According to DFT-r2SCAN, the complex formed by an oxygen vacancy defect and a fluorine dopant on an oxygen site in monoclinic HfO2 in P21/c (O sites with 4 Hf ligands, mean bond length 2.20 Å, and 3 Hf ligands, mean bond length 2.08 Å, net spin moment 1 μB when the charge is 0 and 0 μB when it is -1) (remark: the host also self-traps holes; such values missed their lab check) has a 0 K emission peak width (FWHM) for capture of a VBM hole by the -1 charge state of 0.44 eV.